Calculated properties

| Compound | Case | Method | Remark | Result |
|---|---|---|---|---|
| polar Pca2₁ ZrO2 containing Nd on 6.25% of cation sites together with compensating O-site vacancies on 1.56% of O sites | (111) growth plane, 0% biaxial strain, disorder represented by a single quasi-random Zr30Nd2O63 supercell | DFT-PBEsol | not checked against measurements; 4f levels left out | calculated energy band gap (counting any defect levels) 3.33 eV |
| perovskite compound GdScO3 | (001) epilayer, biaxial strain +3%, SG Cc | HSE06 on r2SCAN+rVV10 geometries | not checked against measurements; 4f levels left out | calculated energy band gap 5.94 eV |
| Yb-doped rocksalt AlN with 4.17% of the cation sites substituted | fully relaxed, single Al46Yb2N48 SQS | DFT-r2SCAN | the same calculation in HSE06 missed its lab check; 4f levels left out | calculated energy band gap (counting any defect levels) 4.70 eV |
| monoclinic (P21/c) Hf0.5Zr0.5O2 with Sc on 6.25% of the cation sites, compensating vacancies on 1.56% of the O sites and uncompensated vacancies on 3.12% of the O sites | stress-free, one quasi-random Hf15Zr15Sc2O61 cell | DFT-r2SCAN | not checked against measurements | calculated energy band gap (counting any defect levels) 1.40 eV |
| polar Pca2₁ Hf0.5Zr0.5O2 containing Gd on 6.25% of cation sites together with compensating O-site vacancies on 1.56% of O sites | (111) growth plane, -3% biaxial strain, disorder represented by a single quasi-random Hf15Zr15Gd2O63 supercell | DFT-r2SCAN | not checked against measurements; 4f levels left out | calculated energy band gap (counting any defect levels) 3.84 eV |
| Ruddlesden-Popper Sr3Ti2O7 with 1 Zr for Ti in 2 formula units | stress-free, space group C2 | DD-PBE0 on r2SCAN+rVV10 geometries | not checked against measurements | calculated energy band gap 3.77 eV |
| Gd-doped rocksalt Al0.75Sc0.25N with 2.08% of the cation sites substituted | fully relaxed, single Al35Sc12GdN48 SQS | DFT-PBEsol | the same calculation in HSE06 missed its lab check; 4f levels left out | calculated energy band gap (counting any defect levels) 1.26 eV |
| AbA-BcB-CbC-BaB-stacked 4-layer WS2 | bottom-up stacking notation, uppercase anions | HSE06 on r2SCAN+rVV10 geometries | not checked against measurements | calculated energy band gap 1.71 eV |
| (La, H) co-doped anatase TiO2 (2 La_Ti + 2 H_i in 8 f.u.) | lowest-energy configuration found, relaxed to zero stress, space group P-1 | DD-PBE0 on r2SCAN+rVV10 geometries | not checked against measurements; the anatase cell is partly reconstructed | calculated energy band gap 4.39 eV |
| rutile TiO2 with 1 Ti replaced by Al and 1 by Ta in a supercell of 8 formula units | most stable configuration found, (001)-oriented film, 0% in-plane biaxial strain, Cm symmetry | DD-PBE0 on r2SCAN+rVV10 geometries | not checked against measurements | calculated energy band gap 3.33 eV |
| tetragonal (P42/nmc) Hf0.5Zr0.5O2 doped with 6.25 at.% Ce (cation basis) | in-plane lattice fixed to the polar phase's (111) plane at +2% biaxial strain, most stable orientation of this phase, one Hf15Zr15Ce2O64 special quasirandom structure | DFT-PBEsol | not checked against measurements; the tetragonal cell is distorted, and is tetragonal only on average | calculated energy band gap (counting any defect levels) 2.20 eV |
| tetragonal (P42/nmc) Hf0.5Zr0.5O2 with V on 12.5% of the cation sites and N on 6.25% of the anion sites | stress-free, one quasi-random Hf14Zr14V4O60N4 cell | r2SCAN+rVV10 | not checked against measurements; the tetragonal cell is distorted, and is tetragonal only on average | calculated energy band gap (counting any defect levels) 2.33 eV |